First-principles data

crystal	space group	theory	spectral extent of optical hyperbolicity [eV]	average interband ε₂ between 800 and 2500 nm
Ba₂Pt₄ZnGe₃	P4̄m2	r2SCAN meta-GGA	0.00	32
Ni₃Zn₂Ga	P3̄m1	r2SCAN meta-GGA	0.00	12
BaCa₂Zn₄	Immm	r2SCAN meta-GGA	0.00	35
Tb₂Ni₂Sn	Immm	r2SCAN meta-GGA	0.00	32
Y6C2NTe3	C2/m	r2SCAN meta-GGA	0.30	0.66
Y₃Ir₂Pd	Cmmm	r2SCAN meta-GGA	0.00	37
YPd₃As₂	P3̄m1	r2SCAN meta-GGA	0.00	28
Ca₃Mg₂Au₄	C2/m	r2SCAN meta-GGA	0.00	35
Y4ZnS3	I4/mmm	r2SCAN meta-GGA	0.00	22
Sr2Pd4SnGe3	P-4m2	r2SCAN meta-GGA	0.00	38
CaLa2Mg5	I4/mmm	r2SCAN meta-GGA	0.00	41
Ca2PdCu4Ga3	P-4m2	r2SCAN meta-GGA	0.00	39